[DFT (r2SCAN)] Li6Mg3Tl (P21/m): net magnetic moment μ = 0.00 Bohr magnetons per atom
[DFT (r2SCAN)] Y₆As₅ (C2/m): net magnetic moment μ = 0.00 Bohr magnetons per atom
[r2SCAN+rVV10] LaTe₂ (lanthanum ditelluride) (Pma2): net magnetic moment μ = 0.00 Bohr magnetons per atom
[r2SCAN+rVV10] GaPd₂Te (P2₁/c): net magnetic moment μ = 0.00 Bohr magnetons per atom
[DFT (r2SCAN)] La4N3H (Cmmm): net magnetic moment μ = 0.00 Bohr magnetons per atom
[DFT (r2SCAN)] Mn13Ge2 (C2/m): net magnetic moment μ = 0.00 Bohr magnetons per atom
[DFT (r2SCAN)] Ti4Ga5 (I4/mmm): net magnetic moment μ = 0.00 Bohr magnetons per atom
[r2SCAN+U] Fe2(PO4)Cl (C2/c) (remark: the magnetic order is undecided): net magnetic moment μ = 0.25 Bohr magnetons per atom